With PW91, we obtain for a freestanding sheet of GeSe an average in-plane Young's modulus of the sheet of 33.95 N/m.

With PET-OMat-S (machine-learned potential), we obtain for a sheet of AlBP2 an average in-plane Young's modulus of the sheet of 79.49 N/m.

Calculations on a freestanding sheet of InGaS$_2$ with PBEsol yield an average in-plane Young's modulus of the sheet of 67.30 N/m.

Calculations on a freestanding sheet of LiBiCl$_4$ with PBEsol yield an average in-plane Young's modulus of the sheet of 18.41 N/m.

Calculations on a freestanding sheet of Bi$_2$Sb$_2$STe$_5$ with PBE yield an average in-plane Young's modulus of the sheet of 51.59 N/m.

With WC, we obtain for a freestanding sheet of ZnCl$_2$ an average in-plane Young's modulus of the sheet of 37.17 N/m.

Calculations on a freestanding sheet of TiTe$_2$ with SevenNet-l3i5 (machine-learned potential) yield an average in-plane Young's modulus of the sheet of 33.02 N/m.

Calculations on a sheet of SnI2 with PBE yield an average in-plane Young's modulus of the sheet of 14.67 N/m.

Calculations on a freestanding sheet of Al$_2$SeS with PBE+D3 yield an average in-plane Young's modulus of the sheet of 76.57 N/m.

Calculations on a freestanding sheet of Y$_2$OSe$_2$ with r2SCAN yield an average in-plane Young's modulus of the sheet of 205.9 N/m.

Calculations on a freestanding sheet of SnS$_2$ with PBEsol yield an average in-plane Young's modulus of the sheet of 91.11 N/m.

With PBEsol, we obtain for a freestanding sheet of CrGaS$_2$I$_2$ an average in-plane Young's modulus of the sheet of 74.00 N/m and a largest local magnetic moment (spin contribution) of 2.663 μB.

With PBE, we obtain for a freestanding sheet of ZrS$_2$ an average in-plane Young's modulus of the sheet of 72.58 N/m.

With PBE, we obtain for a freestanding sheet of InGaTe$_2$ an average in-plane Young's modulus of the sheet of 45.51 N/m.

Calculations on a freestanding sheet of WO$_2$ with PBE yield an average in-plane Young's modulus of the sheet of 234.1 N/m.

Calculations on a freestanding sheet of ZrSe$_2$ with LDA yield an average in-plane Young's modulus of the sheet of 70.69 N/m.

Calculations on a freestanding sheet of WMoTe$_4$ with PET-MAD-S 1.6 (machine-learned potential) yield an average in-plane Young's modulus of the sheet of 75.96 N/m.

Calculations on a freestanding sheet of MoTeSe with PBEsol yield an average in-plane Young's modulus of the sheet of 107.6 N/m.

Calculations on a sheet of Sb2S3 with PET-OMAD-S+D3(BJ) (machine-learned potential) yield an average in-plane Young's modulus of the sheet of 51.47 N/m.

Calculations on a sheet of Si with LDA yield an average in-plane Young's modulus of the sheet of 74.01 N/m.

With Stillinger-Weber (force field), we obtain for a freestanding sheet of MoTe$_2$ an average in-plane Young's modulus of the sheet of 80.42 N/m.

With PBE, we obtain for a freestanding sheet of HfSe$_2$ an average in-plane Young's modulus of the sheet of 65.45 N/m.

Calculations on a freestanding sheet of WTe$_2$ with PBE yield an average in-plane Young's modulus of the sheet of 86.02 N/m.

With PBE, we obtain for a freestanding sheet of InTe an average in-plane Young's modulus of the sheet of 39.89 N/m.